First-principles data

Formula; Method; Remark; Adsorption energy (negative if bound) [eV]; Formation energy (against CH4(g), HF(g) and H2(g)) [eV]
CH₂CF₂/Ir(100); r²SCAN+rVV10//rev-vdW-DF2; the same calculation in rev-vdW-DF2 missed its lab check; -1.94; 2.11